Q: What does HSE06 give for a (001)-oriented surface of Al1 Ni4 (#74) (slab thickness = 11.9 Å)?
A: The density of states N(E) averaged over approximately EF ± 0.2 eV is 0.278 states/eV per atom, the spin polarization near EF is 21.57 % and the maximum site-projected spin moment is 0.794 μB.

Task: estimate the LDA result for the (110) surface of WCr (Pm-3m) (4.2 Å film).
Answer: density of states N(E) averaged over approximately EF ± 0.2 eV 1.249 states/eV per atom

Task: estimate the HSE06 result for Ag3Te2 (P-421m).
Answer: density of states N(E) averaged over approximately EF ± 0.2 eV 0.684 states/eV per atom

Q: What does GAM give for a (11-20)-oriented surface of As1 La1 N1 Zn1 (#186) (slab thickness = 4.0 Å)?
A: The density of states N(E) averaged over approximately EF ± 0.2 eV is 1.025 states/eV per atom.

Task: estimate the LDA result for a (001)-oriented surface of Mo2 V1 (#12) (slab thickness = 17.4 Å).
Answer: density of states N(E) averaged over approximately EF ± 0.2 eV 0.687 states/eV per atom

Q: What does r2SCAN give for a (10-10)-oriented surface of Cu1 Gd1 In1 (#189) (slab thickness = 12.8 Å)?
A: The density of states N(E) averaged over approximately EF ± 0.2 eV is 0.631 states/eV per atom, the spin polarization near EF is 22.63 % and the maximum site-projected spin moment is 7.386 μB.

Task: estimate the PBEsol result for a (10-10)-oriented surface of Al3 Cu1 Ti2 (#194) (slab thickness = 4.4 Å).
Answer: density of states N(E) averaged over approximately EF ± 0.2 eV 1.036 states/eV per atom, spin polarization near EF -15.63 % and maximum site-projected spin moment 0.550 μB

Q: What does r2SCAN give for a (001)-oriented surface of Al1 Y1 (#63) (slab thickness = 11.0 Å)?
A: The density of states N(E) averaged over approximately EF ± 0.2 eV is 0.742 states/eV per atom.

Task: estimate the HISS result for the (11-20) surface of Ba2Pt2Al (R-3m) (4.4 Å film) (remark: doubtful).
Answer: density of states N(E) averaged over approximately EF ± 0.2 eV 0.666 states/eV per atom

Task: estimate the r2SCAN result for a (100)-oriented surface of Nb1 Pd2 Pt4 (#12) (slab thickness = 8.7 Å).
Answer: density of states N(E) averaged over approximately EF ± 0.2 eV 0.796 states/eV per atom

Q: What does optPBE-vdW give for a (001) film of In1 Pt3 Rh1 (approximately 8 Å in thickness, {110}-oriented with respect to the parent tetragonal axes)?
A: The density of states N(E) averaged over approximately EF ± 0.2 eV is 1.111 states/eV per atom.

Q: What does r2SCAN+SOC give for a (11-20)-oriented surface of In1 N1 Ti2 (#160) (slab thickness = 4.6 Å)?
A: The density of states N(E) averaged over approximately EF ± 0.2 eV is 0.449 states/eV per atom.

Q: What does PBEsol give for Pt1 S1 Te1 (#11)?
A: The density of states N(E) averaged over approximately EF ± 0.2 eV is 0.324 states/eV per atom.

Q: What does HSE06 give for a (10-10)-oriented surface of Ge2 Ni3 Pd3 Si1 (#189) (slab thickness = 5.4 Å)?
A: The density of states N(E) averaged over approximately EF ± 0.2 eV is 0.284 states/eV per atom.

Q: What does HSE12s give for Co2 Si2 W1 (#139)?
A: The density of states N(E) averaged over approximately EF ± 0.2 eV is 0.334 states/eV per atom.

Task: estimate the HSE06 result for a (101)-oriented surface of Co2 Rb1 Se2 (#139) (slab thickness = 3.7 Å).
Answer: density of states N(E) averaged over approximately EF ± 0.2 eV 0.101 states/eV per atom, spin polarization near EF -8.34 % and maximum site-projected spin moment 2.072 μB